{"formula": "PdCuSn", "sg": "P6₃/mmc, hexagonal", "case": "compare: mixture", "xc": "PBEsol against the same mixture", "PBEsol energy relative to the mixture of competing phases [meV per atom]": 152}
{"formula": "BiGaO₃", "sg": "Cm, monoclinic", "case": "compare: mixture", "xc": "PBEsol against the same mixture", "PBEsol energy relative to the mixture of competing phases [meV per atom]": 11}